First-principles data

With r2SCAN+rVV10, we obtain for partially Br-substituted Si(111):H (one H per top Si atom, 2.6 H nm⁻² exchanged for Br) (surface unit cell of 1.15 nm²) (remark: from a provisional projection) an average back-bond ICOHP to Si before surface modification (bonds that stay intact, surface Si that receives 1 added Br) of -5.55 eV and a final-state average ICOHP of the unbroken back bonds to Si of surface Si atoms having 1 added Br neighbours of -5.56 eV.
With r2SCAN+rVV10, we obtain for HCl/β-Si3N4(10-10) (3.0 molecules nm⁻² adsorbed on the clean surface) (surface unit cell of 1.32 nm²) (remark: a rebuilt layer, which a real surface needn't reach; from a provisional projection) a back-bond strength as mean ICOHP before modification, N–Si bonds that stay intact at surface N bonding to 1 added H of -10.63 eV and an avg. ICOHP (N–Si back bonds, intact), after modification, surface N bound to 1 added H of -8.54 eV.
Calculations on the initially bare NiSi(010) surface (Pnma, shortest axis b) at an adsorbed Br coverage of 7.1 nm⁻² (surface unit cell of 1.13 nm²) with r2SCAN+rVV10 (remark: a rebuilt layer, which a real surface needn't reach; from a provisional projection; the starting surface has a lower form) yield a back-bond strength as mean ICOHP before modification, Ni–Si bonds that stay intact at surface Ni bonding to 1 added Br of -2.15 eV and an avg. ICOHP (Ni–Si back bonds, intact), after modification, surface Ni bound to 1 added Br of -2.16 eV.
Calculations on fully dehydroxylated, siloxane-bridged α-quartz SiO2(0001) following uptake of 3.5 HCl/nm² on the clean surface (surface unit cell of 1.44 nm²) with r2SCAN+rVV10 (remark: a rebuilt layer, which a real surface needn't reach; from a provisional projection) yield an ICOHP before modification, averaged over the intact back bonds between Si and lifted surface O bound to 1 added H of -9.09 eV and a mean post-modification ICOHP of the unbroken back bonds to silicon for a lifted surface oxygen atom bonded to 1 of the added hydrogen atoms of -9.46 eV.
With r2SCAN+rVV10, we obtain for 4H-SiC(0001), with one H on each top Si atom, after adsorbing 3.1 HF per nm² (surface unit cell of 0.98 nm²) (remark: a rebuilt layer, which a real surface needn't reach; from a provisional projection; on the hexagonally stacked one of this polytype's two terraces) an ICOHP before modification, averaged over the intact back bonds between Si and lifted surface C bound to 2 added H of -7.02 eV and a mean post-modification ICOHP of the unbroken back bonds to silicon for a lifted surface carbon atom bonded to 2 of the added hydrogen atoms of -7.33 eV.